Simulation summary

Formula; Symmetry; System; Functional; E_f [eV/atom]; expt.
CuAu-ordered copper indium diselenide; -; -; r2SCAN+rVV10; -0.54; CuInSe2 (I-42d): formation enthalpy = -200 kJ/mol
Sc4P3; I-43d; -; DFT (r2SCAN); -1.46; -
Cs2Ni3In5; P6/mmm; -; r2SCAN+rVV10; -0.21; -
NaNb4C2N3; R-3m; -; DFT (r2SCAN); -0.87; -
MnHfO3; Pba2; -; r2SCAN+U; -3.11; -
MgMoS4; C2/m; -; vdW-DF3-opt2; -0.70; -
Sn16HTe16; I4mm; without spin polarization; r2SCAN+rVV10; -0.24; -
cobalt(II) oxide (CoO); P4/nmm; -; r2SCAN+U+rVV10; -0.91; CoO (Fm-3m): formation enthalpy = -237.9 kJ/mol
CaLaGe3; Cmcm; -; DFT (r2SCAN); -0.72; -
Y3Bi5O12; P2_12_12_1; -; r2SCAN+U; -2.32; -
Ca3GeSi2O9; P-1; -; DFT (r2SCAN); -3.02; -
Mn4SiBi2; I4/mcm; -; DFT (r2SCAN); -0.04; -
LiAgHgGeS4; Pc; -; DFT (r2SCAN); -0.58; -
hafnium(IV) nitride (Hf3N4); Pnma; -; DFT (r2SCAN); -1.85; -
Zn5HfV5BO21; P1; -; r2SCANh; -2.38; -
tetragonal Heusler Rh2CoSb; -; -; DFT (r2SCAN); -0.17; -